First-principles data

Ge dangling bond (backed by three Ge) with added H near the interface of GeO2 on Ge(001) (model 2), 0.0 Å on the germanium side of interface no. 2
functional: DFT (r2SCAN)
remark: one site in one model; a lower structure may be missing; not checked against measurements
binding energy (positive if bound) relative to interstitial H 8.6 Å into the Ge (Fermi level at the VBM of Ge): 1.93 eV
binding energy (positive if bound) relative to interstitial H 8.6 Å into the Ge (Fermi level at mid-gap of Ge): 1.93 eV
binding energy (positive if bound) relative to interstitial H 8.6 Å into the Ge (Fermi level at the CBM of Ge): 1.75 eV